Computed values

## PdAu2F8 in No. 14
r2SCAN results
rms vibrational amplitude of palladium along a single axis at T = 0 K: 0.039 Å
rms vibrational amplitude of gold along a single axis at T = 0 K: 0.035 Å
rms vibrational amplitude of fluorine along a single axis at T = 0 K: 0.067 Å